{"compound": "Ru2Co7Cu7", "space_group": "P3m1", "system": "Fe substituting for Co (site 6 of 7), 14.3% Fe", "method": "DFT-r2SCAN", "lattice constant a [Å]": 2.551, "c lattice constant [Å]": 33.15, "average nearest-neighbor distance at the 12-coordinate dopant site [Å]": 2.564, "relative change in volume per atom [%]": 0.583}
{"compound": "Mg₂YCu₉", "space_group": "R3̄m", "system": "Au(Cu) center (site 1 of 3), dopant: Au, 3.7%", "method": "DFT-r2SCAN", "lattice constant a [Å]": 4.981, "c lattice constant [Å]": 24.23, "average nearest-neighbor distance at the 6-coordinate dopant site [Å]": 2.550, "relative change in volume per atom [%]": 1.478}
{"compound": "CaNb₃O₆", "space_group": "Immm", "system": "Se(O) center (site 3 of 3), 1 of 24 replaced", "method": "DFT-r2SCAN", "lattice constant a [Å]": 6.756, "b lattice parameter [Å]": 7.154, "c lattice constant [Å]": 10.40, "average nearest-neighbor distance at the 3-coordinate dopant site [Å]": 2.497, "relative change in volume per atom [%]": 3.317}
{"compound": "Al₃GaN₂PSb", "space_group": "Amm2", "method": "DFT-r2SCAN", "lattice constant a [Å]": 3.414, "b lattice parameter [Å]": 7.379, "c lattice constant [Å]": 10.40, "crystallographic density Dx [g/cc]": 4.202, "mean NN distance [Å]": 2.101, "mean separation ⟨d⟩ between gallium and its 2 closest neighbors [Å]": 2.083}
{"compound": "Ni₉Ge₂As", "space_group": "P4/mmm", "system": "Bi(Ge) center, 1 of 8 replaced", "method": "DFT-r2SCAN", "lattice constant a [Å]": 3.560, "c lattice constant [Å]": 10.68, "average nearest-neighbor distance at the 12-coordinate dopant site [Å]": 2.615, "relative change in volume per atom [%]": 1.958}
{"compound": "TiCuAl₂", "space_group": "R3̄m", "system": "Zn(Cu) center (next to 6 Cu and 6 Ti), 1 of 8 replaced", "method": "DFT-r2SCAN", "lattice constant a [Å]": 2.839, "c lattice constant [Å]": 52.38, "average nearest-neighbor distance at the 12-coordinate dopant site [Å]": 2.783, "relative change in volume per atom [%]": 0.801}
{"compound": "MgSc₃Pt₂", "space_group": "Pmc2₁", "system": "Zr(Sc) center (site 1 of 3), 1 of 12 replaced", "method": "DFT-r2SCAN", "lattice constant a [Å]": 4.433, "b lattice parameter [Å]": 8.155, "c lattice constant [Å]": 6.644, "average nearest-neighbor distance at the 3-coordinate dopant site [Å]": 2.819, "relative change in volume per atom [%]": 0.012}
{"compound": "AuAg₃", "space_group": "I4/mmm", "system": "In(Au) center, 1 of 8 replaced", "method": "DFT-r2SCAN", "lattice constant a [Å]": 4.117, "c lattice constant [Å]": 8.245, "average nearest-neighbor distance at the 12-coordinate dopant site [Å]": 2.934, "relative change in volume per atom [%]": 0.763}
{"compound": "Ga₆AlP₄As₃", "space_group": "Imm2", "method": "DFT-PBEsol", "lattice constant a [Å]": 3.917, "b lattice parameter [Å]": 3.917, "c lattice constant [Å]": 38.69}
{"compound": "KGeH3", "space_group": "P21/m", "method": "DFT-HSE06", "lattice constant a [Å]": 4.827, "b lattice parameter [Å]": 5.454, "c lattice constant [Å]": 7.001}
{"compound": "LaAuS₂", "space_group": "C2/m", "method": "DFT-r2SCAN", "lattice constant a [Å]": 7.537, "b lattice parameter [Å]": 4.600, "c lattice constant [Å]": 7.133}
{"compound": "AgZnGa", "space_group": "I4mm", "system": "In(Zn) center, 1 of 9 replaced", "method": "DFT-r2SCAN", "lattice constant a [Å]": 3.544, "c lattice constant [Å]": 8.034, "average nearest-neighbor distance at the 10-coordinate dopant site [Å]": 2.880, "relative change in volume per atom [%]": 2.820}